Computed values

* ScZr2Zn6, (10-10) film, about 13 Å thick ({11-20} on the underlying hexagonal axes), with In for the outermost Zn: BEEF-vdW density of states N(E) averaged over approximately EF ± 0.2 eV 0.823 states/eV per atom
* Ti2TaCu6 in P6/mmm, hexagonal, (11-20) face, 10.9 Å film: DFT-r2SCAN density of states N(E) averaged over approximately EF ± 0.2 eV 0.686 states/eV per atom
* Fe4Zn3, film with its surfaces parallel to the (001) planes, about 10 Å thick ({100} on the underlying cubic axes), with Hg for the outermost Zn: DFT-PBEsol density of states N(E) averaged over approximately EF ± 0.2 eV 0.924 states/eV per atom, spin polarisation near the Fermi level -27.80 %, highest spin magnetic moment among all atomic sites 2.359 Bohr magnetons
* Sr2Sc2Bi2S in I4/mmm, tetragonal, (100) face, 12.2 Å film: HISS density of states N(E) averaged over approximately EF ± 0.2 eV 0.523 states/eV per atom